Calculations on the reaction Al-O + HF → Al-F + H-O of one molecule with one Al-O bond in Al2O3 in the amorphous state (at one 1.91 Å bond picked as typical, with the attacked Al bonded to 5 O, and the leaving O to 4 Al at angles of 91°, 92° and 156° to the bond, before the molecule comes) with r²SCAN+rVV10 (remark: a learned potential made the glass) yield a Bader effective charge of the Al being attacked of 2.50 e and an atoms-in-molecules (AIM) net charge of the leaving oxygen of -1.68 e.

Calculations on the acid dissociation [CeF3(H2O)3] ⇌ [CeF3(OH)]⁻ + H⁺ + 2 H2O in water with LC-ωPBE-D3(BJ)/SMD//B3LYP-D4 with no outer waters and a literature proton hydration energy (remark: the same calculation in ωB97M-V/SMD missed its lab check; the method's mean absolute error on like measurements is 4.1 log units) yield a −log K_a at 25 °C of 14.0.

Calculations on the gas-phase reaction ZnCl(acac) → Zn(acac) + Cl (acac: acetylacetonato) with r²SCAN-D4//PBE0-D3(BJ) yield a bond dissociation energy at 298 K (as an enthalpy) of 444.9 kJ/mol.

Calculations on the etch step (*Si)3Si• + SF4(g) → (*Si)3SiF + SF3(g) (the dangling bond taking F from SF4) on Si(111) with one F on each top Si atom (in-plane supercell area: 1.15 nm2) with r²SCAN+rVV10 (remark: this method missed its lab check on barriers; semilocal DFT tends to lower or remove radicals' barriers) yield an E(TS) − E(adsorbed state) of 0.15 eV, an E_TS − E_separated reactants of -0.21 eV, a barrier for the reverse step, starting from the adsorbed products of 1.55 eV and an E_a,overall (largest rise from any state to a later one, incl. desorption) of 0.16 eV.

With ωB97M-V//ωB97X-D3(BJ), we obtain for the gas-phase dissociation Ru(C2H4)(CO)4 → Ru(C2H4)(CO)3 + CO (remark: not checked against measurements) a bond cleavage energy at 0 K of 1.42 eV.

Calculations on CO(ads) on CH-precovered Ir(111) with a CH areal density of 3.9 × 10^14 cm⁻² (periodic surface cell of 1.03 square nanometres) with optB88-vdW//rev-vdW-DF2 (remark: the same calculation in rev-vdW-DF2 missed its lab check on clean surfaces) yield a surface binding energy of the adsorbate, E_b (negative if bound) of -1.96 eV and a change in E_ads with respect to the pristine surface (positive = less strongly bound) of 0.17 eV.

Calculations on Ge in place of one Mo atom 1.5 Å below the Si-terminated Mo3Si(110) surface (Ge relaxes off the site) with BEEF-vdW on rescaled rev-vdW-DF2 geometries (remark: the same calculation in rev-vdW-DF2 missed its lab check on pure metals) yield a substitution energy of Ge for Mo relative to bulk Ge and bulk Mo of 0.76 eV and a segregation energy relative to the equivalent site 4.1 Å below the surface (negative if this site is favored) of -0.97 eV.

Calculations on the aqueous cleavage of the As-O bond of As(OH)2-OAs(OH)2 (a cluster model of the native oxide of a III-V compound of As) by water (in neat water with 3 additional explicit waters, associative route) with r²SCAN-D4/SMD//B3LYP-D4 (remark: this method missed its lab check) yield an activation free energy at 25 °C (largest rise from the reactants or any earlier minimum) of 70.7 kJ/mol and a lg(k/s⁻¹) per bond from Eyring theory in pure H2O at 25 °C of 0.4.

Calculations on a vacancy of O next to a vacancy of Zr in monoclinic ZrO2 (P21/c) (charge -1, spin 1/2, on the O site with 3 Zr at a mean 2.09 Å, about C1 symmetry, nucleus: Zr with 7 O at 2.05 to 2.27 Å, 4.63 Å from the atom with the most spin) with DD-PBE0 on HSE06 geometries (remark: this charge is never the stable one) yield an e²qQ/h (⁹¹Zr) of -24.2 MHz and an atomic spin population (Voronoi partitioning) of 0.002 electrons.

Calculations on an O atom (bonded to 4 In; 3.02 Å from the defect) at interstitial H (charge -1; as H on metal; nearest metals In at 2.0 Å, In at 2.0 Å, In at 2.7 Å, In at 3.1 Å and In at 3.2 Å) in amorphous In-Zn oxide (In:Zn = 5:1) with HSE06 on r²SCAN geometries (remark: such values missed their lab check; a learned potential made the glass; usually not the lowest form at this charge; includes a lasting rearrangement of the glass) yield a nuclear quadrupole coupling constant C_Q of ¹⁷O of 2.00 MHz.

With HSE06 hybrid DFT, we obtain for an O vacancy near the interface of ZrO2/SiO2 on Si(001) (2.2 Å into the amorphous SiO2 from interface 1, the upper (001) face of Si against SiO2, at a site bonded to 2 Si) (remark: one site in one model; this method missed its lab check) an A_iso(29Si) of the atom with the highest spin population, q = +1 of -1262.5 MHz.

With r²SCAN+rVV10, we obtain for the reaction O-[C5H15N2Si]* + MoCl5 → O-MoCl4* + [C5H15N2Si]Cl at a full inhibitor layer of tris(dimethylamino)(methyl)silane (bound by SiMe(NMe2)3 + H* → SiC5H15N2* + C2H7N; 1.4 per nm²) on a-SiO2 (4.1 OH/nm²) (1.45 nm² periodic slab model) (remark: not checked against measurements; one patch of a glass that a learned potential made; the adsorbed precursor is ionized, so this holds only at about one per cell; the slab has a lower form) a surface reaction barrier starting from the adsorbed state of 1.92 eV.